La3IrSn3Ge2 (P-62m); PET-OMat-S (machine-learned potential); lowest optical phonon at the zone centre (negative if imaginary): 39.44 cm⁻¹
Zr4AlC3 (P63/mmc); DFT-r2SCAN; density of states within about 0.4 eV of the Fermi level: 0.235 states/eV per atom
BaCuBiSe3 (P21/m), (010) surface plane, 4.2 Å thick film; r2SCAN+SOC; electron affinity: 3.14 eV
In5S8 (I-4m2); DFT-HSE06; density of states within about 0.4 eV of the Fermi level: 0.648 states/eV per atom
Hf3ZrIn3 (P63/m), (0001) surface, 7.5 Å film; DFT-r2SCAN; mean distance to the nearest neighbour: 3.004 Å; distance between the film's outermost nuclei: 5.290 Å; shortest distance between two atoms: 2.935 Å
Ta3Nb4Fe (P4/mmm), neutral Ta vacancy (14-fold site), 32-atom cell, from the pure elements; DFT-PBEsol; formation energy: 2.99 eV
Sc2InAlN4 (Cmmm), Cd-for-Sc substitution (CdSc), 1 of 8 replaced; DFT-r2SCAN; lattice constant a: 6.307 Å; lattice constant b: 8.931 Å; lattice constant c: 3.139 Å; mean distance from the doped site to its 6 nearest neighbours: 2.318 Å; change in volume per atom: 0.994 %
Mg2CoSn (P63/mmc); SevenNet-0 (machine-learned potential); volume: 18.2 Å³ per atom
Sc4ZnN3 (P63/mmc); r2SCAN+rVV10; density of states within about 0.4 eV of the Fermi level: 0.361 states/eV per atom
Hf2ZrNi (P4/mmm), Pd substituting for Ni, 1 in 8; DFT-HSE06; density of states within about 0.4 eV of the Fermi level: 0.767 states/eV per atom
In2GaP2Sb (Imm2), (010) surface plane, 12.5 Å thick film; vdW-DF-C09 (remark: doubtful: it includes the strain energy of another functional's geometry); surface energy: 0.83 J/m²
Co2PtCu5 (Cmmm), neutral Pt-on-Co antisite defect (PtCo) (next to 2 Co, 8 Cu and 2 Pt), supercell size: 32 atoms; DFT-HSE06 (remark: doubtful: the cells may be in different spin or electronic states, so their differences needn't come from the stated change); density of states within about 0.4 eV of the Fermi level: 0.261 states/eV per atom; spin polarisation near the Fermi level: -16.74 %; net spin moment of the cell: 14.91 μB; largest spin moment on one atom: 2.433 μB
NbWCr2 (P4/mmm), neutral W vacancy (VW), supercell size: 32 atoms; r2SCAN+rVV10; density of states within about 0.4 eV of the Fermi level: 0.875 states/eV per atom
TlHfSe2Cl (P21/m); N12; mean electron effective mass: 0.76 electron masses
TaMoN (P4/nmm), Pb-for-Ta substitution (PbTa), 1 of 8 replaced; DFT-PBEsol; density of states within about 0.4 eV of the Fermi level: 0.341 states/eV per atom
AlGaTe5 (I-4); DFT-r2SCAN; volume: 33.0 Å³ per atom
Ti6Bi2N, (0001) film, about 14 Å thick (on the ordered crystal's own axes), with Sb for the outermost Bi; PBEsol+DMFT; calculated band gap: 0.00 eV
BaTiO3 (barium titanate) (C2221), Sr-for-Ba substitution (SrBa) (site 1 of 2), 1 of 6 replaced; DFT-HSE06; calculated widest gap near the Fermi level: 3.544 eV; calculated gap between filled and empty levels: 3.544 eV [lab value: undoped BaTiO3 (tetragonal, P4mm): band gap = 3.2 eV]
Ga2Al5N7 (C2/m), (001) surface, 12.8 Å film; DFT (LDA); calculated band gap: 1.94 eV
Sr2CdTeO6 (C2/m); DFT-PBEsol (remark: doubtful); hole mass (harmonic mean over directions): 1.367 m_e
AlSb (aluminum antimonide) (P42/mnm), (100) surface plane, 11.2 Å thick film; HISS+SOC; electron affinity: 4.64 eV [lab value: AlSb (zincblende, F-43m): electron affinity = 3.64 eV (300 K)]
Ta4W5 (P-3m1), (10-10) surface plane, 7.8 Å thick film; DFT-PBEsol; density of states within about 0.2 eV of the Fermi level: 0.976 states/eV per atom
RuCo2Al3 (P4/mmm); MACE-MPA-0 (machine-learned potential); volume: 12.3 Å³ per atom
TiCoNiCu (P4mm); OFR2; density of states within about 0.2 eV of the Fermi level: 0.374 states/eV per atom; mean Fermi velocity: 3.124 10⁵ m/s; spin polarisation near the Fermi level: -11.69 %; largest spin moment on one atom: 0.763 μB
Tl2PdCl3Br (Amm2), Te-for-Br substitution (TeBr), 1 of 4 replaced; DFT-HSE06; calculated widest gap near the Fermi level: 0.772 eV; calculated gap between filled and empty levels: 0.772 eV; net spin moment of the cell: 1 μB; largest spin moment on one atom: 0.399 μB
ordered AlSb0.375P0.625 (C2); r2SCAN+rVV10 (remark: doubtful: it includes the strain energy of another functional's geometry); energy of mixing from AlP and AlSb in the P42/mnm structure: 73.46 meV/atom
HfFeZn4 (F-43m), Ta-for-Hf substitution (TaHf), 1 of 4 replaced; DFT-r2SCAN (remark: doubtful: the cells may be in different spin or electronic states, so their differences needn't come from the stated change); change in volume per atom: 3.314 %
Hf2Ti2SnS10 (C2/m); rVV10; lowest optical phonon at the zone centre (negative if imaginary): -80.87 cm⁻¹
HNiOCl (R3m), (010) surface plane, 8.1 Å thick film; DFT-PBEsol; net magnetic moment: 0.50 μB per atom
KNaZnO2 (C2/c), (001) surface plane, 8.9 Å thick film; DFT (LDA); calculated smallest direct gap: 1.621 eV
CaRu4Ge6 (I-42m); MACE-MPA-0 (machine-learned potential); elastic constant C44: 71.59 GPa; Poisson's ratio (Hill average): 0.303; longitudinal speed of sound in a polycrystal: 5.248 km/s; transverse speed of sound in a polycrystal: 2.791 km/s; elastic Debye temperature: 353.7 K
LaIr4Ge6, (001) film, about 9 Å thick (on the ordered crystal's own axes); DFT-HSE06 (remark: doubtful: this k-mesh is coarse for a metal); work function: 4.80 eV